Calculated properties

formula  space group  case  functional  remark  result
LaAlGe  I4$_1$md  +3.6% biaxial strain parallel to (001)  DFT-PBEsol  doubtful  intraband plasma frequency ω$_p$ (E ∥ ab) 2.060 eV; c-axis Drude plasma frequency 1.536 eV
BaCu$_2$Se$_2$  I4/mmm  -  DFT-PBEsol  doubtful: the gap is so narrow that the bands may be inverted  electron effective mass 0.15 m_0